[rev-vdW-DF2//r²SCAN+rVV10] OH on InP(100)(2×2) terminated by P dimers carrying one H per dimer, associative (non-dissociative) adsorption at 0.72 nm⁻² (remark: not checked against measurements; a bond of the surface opens): electronic adsorption energy ΔE_ads, exothermic negative = -2.54 eV
[optB88-vdW//rev-vdW-DF2] SiHI3 adsorbed on Ni-terminated δ-Ni2Si(100) (axes b < a < c) precovered with 2.9 PF3 per nm², 1.05 nm² cell (remark: the same calculation in rev-vdW-DF2 missed its lab check on clean surfaces; the layer rearranges into a higher form than its reference, and a lower one may exist; an adsorbate has partly split; an adsorbed state may be short-lived): adsorbate binding energy (negative = attractive) = -2.37 eV
[optB88-vdW//rev-vdW-DF2] AlH3(N(CH3)3) adsorbed on Ru(0001) precovered with 3.1 Me-amd per nm², 1.59 nm² cell, Me-amd: N,N'-dimethylacetamidinate (remark: the same calculation in rev-vdW-DF2 missed its lab check on clean surfaces): adsorbate binding energy (negative = attractive) = -2.12 eV
[RPBE//rev-vdW-DF2] NHNH/Rh(100) (remark: the same calculation in rev-vdW-DF2 missed its lab check): adsorbate binding energy (negative = attractive) = -2.11 eV, formation energy ΔE_f with respect to gaseous NH₃ and H₂ = 1.14 eV
[ωB97M-V//r²SCAN+rVV10] atomic N adsorbed on fluorinated hexagonal La2O3(0001), with 15.0 F per nm², 0.83/nm² coverage (remark: not checked against measurements; one of several forms of this termination; the surface is metastable, as it has a lower form; a bond of the surface opens): electronic adsorption energy ΔE_ads, exothermic negative = -1.86 eV, adsorption energy referenced to half a gas-phase N₂ molecule = 3.15 eV
[rev-vdW-DF2] (CH3)3CNH2 adsorbed on Mo(110) precovered with 5.3 I per nm², 1.12 nm² cell (remark: this method missed its lab check on clean surfaces): adsorbate binding energy (negative = attractive) = -0.72 eV, adsorption energy penalty vs. the clean surface (positive = weaker binding) = 0.62 eV
[r²SCAN+rVV10] freestanding MoSe₂ monolayer with adsorbed SiH₂Cl₂, associative (non-dissociative) adsorption at 0.66 nm⁻² (remark: not checked against measurements): electronic adsorption energy ΔE_ads, exothermic negative = -0.32 eV
[optB88-vdW//rev-vdW-DF2] C₆H₆ adsorbed on (112)-oriented, Si-terminated tetragonal WSi₂ after predeposition of 14.5 Si atoms per nm², surface cell area 1.24 nm² (remark: the same calculation in rev-vdW-DF2 missed its lab check on clean surfaces; the layer rearranges into a lower form than its reference; an adsorbed state may be short-lived; the search may have missed a lower arrangement of the layer): adsorbate binding energy (negative = attractive) = -1.00 eV, adsorption energy penalty vs. the clean surface (positive = weaker binding) = -0.01 eV